Calculated properties

Compound; Case; Theory; Remark; Result
W at the CSL interface of Ru(0001) with two graphene layers; one solute atom per 0.82 nm², matched at 13:16 surface cells, rotated by 13.9°, graphene strained by -1% and -1%; r2SCAN+rVV10; "not checked against measurements; an idealized interface, with no sites tried inside the graphene"; free-surface segregation energy from a substitutional site in bulk Ru (negative if bound) (solute on the graphene fracture surface) 7.97 eV
Cu at the coincidence interface between Ru(0001) and β-Si3N4(0001); one solute per 1.58 nm² of interface, lattice-matched at 25:3 surface cells with a 30° twist, mismatch strain of 2.6% and 2.6% taken up by Si3N4; DFT-r2SCAN; "not checked against measurements; an idealized interface, with no sites tried inside the Si3N4; may not be fully relaxed; includes a transfer of charge that parted faces wouldn't have"; ΔE_seg^s, bulk Ru substitutional site → Si3N4 fracture surface (negative if segregation is favored) -0.18 eV
Mo at the (11-24)[1-100] symmetric tilt grain boundary in hcp Ru; one solute atom per 0.65 nm²; DFT-r2SCAN; "not checked against measurements; the host has moments that may be an artifact"; solute segregation energy at the fracture surface, lowest-energy site of both surfaces, relative to a substitutional site in bulk Ru (negative means attraction to the surface) -0.22 eV
Mn segregant at the N-terminated Ru(0001)/TiN(111) coincidence interface; one solute per 1.01 nm² of interface, lattice-matched at 16:13 surface cells with a 13.9° twist, mismatch strain of 0.3% and 0.3% taken up by TiN; DFT-r2SCAN; "not checked against measurements; an idealized interface, with no sites tried inside the TiN"; ΔE_seg^s, bulk Ru substitutional site → TiN fracture surface (negative if segregation is favored) -1.55 eV
Cu-segregated Ru(0001)/TaN(0001) coincidence interface, with TaN in the WC prototype and N-terminated; one solute per 1.01 nm² of interface, lattice-matched at 16:13 surface cells with a 13.9° twist, mismatch strain of 2.2% and 2.2% taken up by TaN; DFT-r2SCAN; "not checked against measurements; an idealized interface, with no sites tried inside the TaN; the fracture surfaces are metastable"; surface segregation energy, substitutional solute in bulk Ru to the Ru fracture surface, negative if bound -0.85 eV
interfacial Si at coincident Ru(0001)/w-AlN(000-1) (N-terminated); one solute per 0.76 nm² of interface, lattice-matched at 4:3 surface cells with a 30° twist, mismatch strain of 0.5% and 0.5% taken up by AlN; DFT-r2SCAN; "not checked against measurements; an idealized interface, with no sites tried inside the AlN"; surface segregation energy, substitutional solute in bulk Ru to the Ru fracture surface, negative if bound -1.17 eV